Crystal, Case, Theory, Remark, Result
bare Mo(110), "surface Mo atom (bonded to 10 Mo, and to 3 C of the adsorbate; 0.1 Å above the adsorbate-free surface's top heavy atom) beside reacted PhSH (split into C6H5S (on Mo) and H (on Mo)), coverage 0.89 per nm²", r2SCAN ΔSCF on r2SCAN+rVV10 geometries, "its lab check passed, but had no case like this; other products may be lower", BE(Mo 3d5/2) relative to the Fermi edge with single-line experimental calibration 227.81 eV; ΔBE(Mo 3d5/2) vs. the substrate peak -0.09 eV; initial-state component of the Mo 3d5/2 binding energy shift with respect to the substrate line 0.01 eV; final-state (screening) contribution to the Mo 3d5/2 binding energy shift from the substrate line -0.10 eV
α-cristobalite SiO2(101) with 4.9 single silanols per nm², "Mo atom (in Cl4Mo; bonded to 4 Cl, and to O of the surface) of the adsorbed product of the step O-H* + MoCl5 → O-MoCl4* + HCl, coverage 0.61 per nm²", HSE06 ΔSCF on r2SCAN+rVV10 geometries, "its lab check passed, but had no case like this; its calibration, in a metal, may not carry over; the product may have lower forms; less sure, as electrons probably drifted into a level that the hole pulls down; about the mean of a spin-split line; functionals disagree widely; less sure for a transition metal in a compound", "Mo 3d5/2 core ionization energy (relative to the vacuum level of the surface with no adsorbate, calibrated using one experimental peak) 239.34 eV"
"bare, unpassivated (-111) surface of the monoclinic polymorph of HfO2", "Mo atom (in F5Mo; bonded to 5 F, and to 2 O of the surface) of reacted MoF6 (split into F5Mo (on Hf and O) and F (on Hf)), surface coverage 0.76 nm⁻²", r2SCAN ΔSCF on r2SCAN+rVV10 geometries, "its lab check passed, but had no case like this; its calibration, in a metal, may not carry over; other products may be lower; less sure, as electrons probably drifted into a level that the hole pulls down; functionals disagree widely; less sure for a transition metal in a compound", "Mo 3d5/2 core ionization energy (relative to the vacuum level of the surface with no adsorbate, calibrated using one experimental peak) 239.73 eV"
"β-Si3N4(0001) (6.0 NH2/nm², 6.0 NH/nm²)", "Mo atom (in Cl4Mo; bonded to 4 Cl, and to N of the surface) of the adsorbed product of the step N-H* + MoCl5 → N-MoCl4* + HCl, surface coverage 0.67 nm⁻²", PBEsol ΔSCF on r2SCAN+rVV10 geometries, "its lab check passed, but had no case like this; its calibration, in a metal, may not carry over; the product may have lower forms; about the mean of a spin-split line; functionals disagree widely; less sure for a transition metal in a compound", "Mo 3d5/2 core ionization energy (relative to the vacuum level of the surface with no adsorbate, calibrated using one experimental peak) 233.86 eV"
clean Ru(0001), "Mo atom (in ClMoO2; bonded to 2 O and Cl, and to Ru of the surface) of the adsorbed product of the step MoO2Cl2 → MoO2Cl* + Cl*, surface coverage 0.99 nm⁻²", RPBE ΔSCF on r2SCAN+rVV10 geometries, "its lab check passed, but had no case like this; its calibration, in a metal, may not carry over; the product may have lower forms; less sure for a transition metal in a compound", BE(Mo 3d5/2) relative to the Fermi edge with single-line experimental calibration 229.25 eV